First-principles data

| Formula | Functional | Remark | Result |
|---|---|---|---|
| isolated platinum adatom at an A step on Pt(111) | transition-state theory on PBEsol | the same calculation in r2SCAN+rVV10 missed its lab check on barriers | hopping rate per path for step descent at 25 °C 29000 s⁻¹; hopping rate per path for step descent at 100 °C 1.1e+06 s⁻¹; hopping rate per path for step descent at 250 °C 6.5e+07 s⁻¹; hopping rate per path for step descent at 400 °C 6.3e+08 s⁻¹ |
| gas-phase reaction Sb(NEtMe)3 + NH3 → Sb(NH2)(NEtMe)2 + HNEtMe | transition-state theory on ωB97M(2)//PBE0-D3(BJ) | not checked against measurements; the barrier from the reactants' complex may be much higher | log10 of the reaction frequency per molecule (s⁻¹) in 100 Pa of co-reactant at 200 °C -7.3; log10 of the reaction frequency per molecule (s⁻¹) in 100 Pa of co-reactant at 300 °C -5.7; log10 of the reaction frequency per molecule (s⁻¹) in 100 Pa of co-reactant at 400 °C -4.5 |